antiperovskite Ba3SnO, H_O, 1/8 substitution / AM05 (remark: doubtful: it includes the strain energy of another functional's geometry) / substitution energy E_sub 4.9 eV
Ti4C2SSe (No. 187), As_S, 1/4 substitution / PBEsol / substitution energy E_sub 1.8 eV
PbSnSeTe (R-3m), Sb substituting for Te (next to 6 Pb), 1 in 8 / PBEsol (remark: doubtful) / substitution energy E_sub 1.0 eV
Pb4S2SeTe (No. 2), As_Te, 1/4 substitution / HSE06 (remark: doubtful: it includes the strain energy of another functional's geometry) / substitution energy E_sub 1.5 eV
KH3O2 (P21/c), Ba substituting for K, 1 in 8 / HSE06 (remark: doubtful: the cell isn't fully relaxed) / substitution energy E_sub 1.0 eV
Mg4La2PtPd (Amm2), Ba substituting for La (next to 10 Mg and 3 Pd), 1 in 6 / MACE-MPA-0 (machine-learned potential) / substitution energy E_sub 0.7 eV
Pd5AgP (P4/mmm), Hg substituting for Ag, 1 in 4 / BEEF-vdW (remark: doubtful: it includes the strain energy of another functional's geometry) / substitution energy E_sub -0.2 eV
YScInN3 (No. 10), O_N (next to 3 In, 1 Sc and 2 Y), 1/12 substitution / MACE-MPA-0 (machine-learned potential) / substitution energy E_sub -3.2 eV
YZr4Ru5 (No. 123), Hf_Y, 1/4 substitution / PET-OMat-S (machine-learned potential) / substitution energy E_sub -0.7 eV
TiVCl6 (C2/m), Cd substituting for V, 1 in 4 / HSE06+D3(BJ) (remark: doubtful: it includes the strain energy of another functional's geometry) / substitution energy E_sub 2.2 eV
Sr2Au3Ga4Sb (C222), In substituting for Ga (site 1 of 3), 1 in 12 / MACE-MPA-0 (machine-learned potential) / substitution energy E_sub 0.2 eV
LaPt4Zn (No. 216), Ag_Pt, 1/16 substitution / TM (remark: doubtful: it includes the strain energy of another functional's geometry) / substitution energy E_sub 1.1 eV
NbCoCuIn (No. 216), Ga_Co, 1/8 substitution / r2SCAN (remark: doubtful) / substitution energy E_sub 1.1 eV
In4GaAl3P8 (No. 8), Tl_Al (site 2 of 2), 1/6 substitution / SevenNet-l3i5 (machine-learned potential) / substitution energy E_sub 1.7 eV
Zr6PdBi2 (No. 157), Sn_Bi, 1/6 substitution / SevenNet-l3i5 (machine-learned potential) / substitution energy E_sub -0.4 eV
NaHf2N3 (No. 164), Ag_Na, 1/4 substitution / HSE06 (remark: doubtful: it includes the strain energy of another functional's geometry) / substitution energy E_sub 2.2 eV